Simulation summary

Formula & Symmetry & System & Theory & Remark & Result \\
\hline
the reaction SiCl3N(CH3)2* → SiCl2N(CH3)2* + Cl* on Si-terminated tetragonal MoSi2(112) & - & - & harmonic transition-state theory on optB88-vdW//rev-vdW-DF2 & the same calculation in rev-vdW-DF2 missed its lab check on barriers; the saddle is mainly another motion than the bond's breaking & decadic logarithm of the forward rate coefficient in s⁻¹ at 200 °C 4.9; decadic logarithm of the forward rate coefficient in s⁻¹ at 300 °C 6.2; decadic logarithm of the forward rate coefficient in s⁻¹ at 400 °C 7.1; log10 of the site-normalized backward rate constant in s⁻¹ at unit coverages, 300 °C -5.2; log10 of the reactive sticking coefficient at 300 °C -3.7 \\
a-In–Ga–Zn–O with cation ratio In:Ga:Zn = 2:2:1 & - & Ga atom (bonded to 4 O at 1.80 to 1.89 Å), pristine structure from quench run 7 & LAK on r²SCAN geometries & such values missed their lab check; a learned potential made the glass & C_Q (e²qQ/h) of ⁷¹Ga -14.7 MHz \\
sinoite (disilicon dinitride oxide) & - & point defect Ti$_\text{Si}$, lowest-energy configuration for each charge state & hybrid DFT (HSE06) & not checked against measurements & (0/−) defect level above the top of the valence band 4.30 eV; pressure coefficient of ε(0/-1) − E$_V$ 30 meV/GPa; d(E$_C$ − E$_T$)/dp, 0/-1 level 28 meV/GPa \\
clean Ru(0001) surface & - & reaction Hf(NMe2)4 → Hf(NMe2)3* + NMe2* (Hf(NMe2)4 = tetrakis(dimethylamido)hafnium) at a full inhibitor layer of hexafluoroacetylacetone (enol) (bound by Hhfac → C5HO2F6* + ½ H2; 2.5 per nm²), 1.57 nm² periodic slab, gas held at 10 Pa & transition-state theory on rev-vdW-DF2//r²SCAN+rVV10 & not checked against measurements; an unconfirmed saddle; the inhibitors move aside, over an unknown barrier; with estimated vibrations & lg(k/s⁻¹) for the reaction starting from the adsorbed state, 250 °C -11.0 \\
t-ZrO$_2$ (101) slab in vacuum (P42/nmc, 6 cation layers) & - & bare slab, Gd-doped in the central layers, 2 Zr replaced and 1 O removed per 45 Å² cell, indexed to a 3.6 × 3.6 × 5.2 Å cell & one-shot HSE06 on r²SCAN+rVV10 orbitals and geometries & not checked against measurements; the doped film is only metastable; the k-mesh can miss a band edge; 4f levels left out & ionization energy of the surface with the higher vacuum level 7.88 eV; depth of the valence band maximum below the lower of the two surface vacuum levels 7.83 eV; electron affinity χ on the side with the higher vacuum level 2.43 eV; electron affinity relative to the lower of the film's two vacuum levels 2.38 eV; calculated band-gap energy (counting any surface states) 5.45 eV \\
tetragonal Al$_3$Ru$_2$ & I4/mmm, No. 139 & N bound to the Al vacancy, lowest in energy of the symmetry-distinct Al sites, N coordination: 1 Al + 4 Ru, incl. vacancy formation, reference states: gaseous N$_2$ for N, pure element for the removed Al & PBEsol on rescaled r²SCAN geometries & not checked against measurements & solution energy without ZPE correction 2.53 eV; energy of solution corrected for zero-point vibrations using r2SCAN frequencies 2.54 eV \\
MoO$_2$Br$_2$(ads) → MoO$_2$Br(ads) + Br(ads) on Mo(110) at an O precoverage of 6.2 nm⁻² & - & slab area 1.12 × 10⁻¹⁴ cm² per cell & harmonic transition-state theory on r²SCAN+rVV10//rev-vdW-DF2 & the same calculation in rev-vdW-DF2 missed its lab check on clean surfaces' barriers; the layer rearranges into a higher form than its reference, and a lower one may exist; it may split as it lands; may be too fast, as any rise to the separated fragments isn't counted & decadic logarithm of the forward rate coefficient in s⁻¹ at 200 °C 8.5; decadic logarithm of the forward rate coefficient in s⁻¹ at 300 °C 9.1; decadic logarithm of the forward rate coefficient in s⁻¹ at 400 °C 9.6 \\
bare Al(111) & - & surface Al atom (bonded to 9 Al, and to O of the adsorbate; 0.2 Å above the adsorbate-free surface's top heavy atom) beside intact adsorbed H2O, coverage 0.91 per nm² & PBEsol ΔSCF on r²SCAN+rVV10 geometries & its lab check passed, but had no case like this & BE(Al 2p3/2) relative to the Fermi edge with single-line experimental calibration 73.16 eV; Al 2p3/2 binding energy shift relative to the substrate peak 0.51 eV \\
zinc monoxide & - & point defect Y$_\text{Zn}$, direction-averaged, q = +1, n$_{def}$ = 1e20 cm⁻³, carrier-phonon scattering not included & PBEsol (partly with r²SCAN force constants) + T-matrix and Boltzmann transport & the same calculation in r2SCAN missed its lab check on dopants that give free carriers; the defect's scattering is probably a little low & drop in κ$_{lat}$ at T = 300 K 33 %; defect-induced thermal resistivity at 300 K 10 m K/kW \\
bare C54-TiSi2(001) & - & F atom (bonded to W; F-W 1.90 Å) of intact adsorbed WF6, coverage 0.64 per nm² & r²SCAN ΔSCF on r²SCAN+rVV10 geometries & its lab check passed, but had no case like this; the thin slab distorts; the surface is metastable, as it has a lower form; at best metastable, as a reacted form is lower & BE(F 1s) relative to the Fermi edge with single-line experimental calibration 682.81 eV \\
amorphous SiO$_2$ with 4.1×10¹⁴ OH/cm² & - & reaction O-H* + CCTBA → O-Co2(CO)6(C6H10·H)* (CCTBA = dicobalt hexacarbonyl tert-butylacetylene), 1.45 nm² periodic slab, gas held at 10 Pa & transition-state theory on r²SCAN+rVV10 & this method missed its lab check on sticking probabilities; one patch of a glass that a learned potential made; the adsorbed and transition states count from slightly different forms of the surface; the product can fall back, so it assumes a further step that takes 1 s; the reference surface relaxed to a lower form; the slab has a lower form; with estimated vibrations & lg(r$_{net}$ / s⁻¹) per site, competing pathways excluded, T = 150 °C -11.6; lg(r$_{net}$ / s⁻¹) per site, competing pathways excluded, T = 250 °C -12.5; lg(r$_{net}$ / s⁻¹) per site, competing pathways excluded, T = 350 °C -13.1; lg(r$_{net}$ / s⁻¹) per site, competing pathways excluded, T = 450 °C -13.6 \\
H$_3$PO$_4$-induced Ge–N bond rupture in the oxidized germanium nitride surface model Ge(OH)$_3$-NHGe(OH)$_3$ under aqueous conditions & - & plus 3 explicit H2O, etchant conc. 1 M, proceeding associatively & r²SCAN-D4/SMD//B3LYP-D4 & this method missed its lab check & Gibbs energy of activation at 25 °C taken as the largest increase from the reactants or any preceding minimum 20.0 kJ/mol; per-bond log10 TST rate (rate in s⁻¹) for 1 M etchant at T = 25 °C 9.3 \\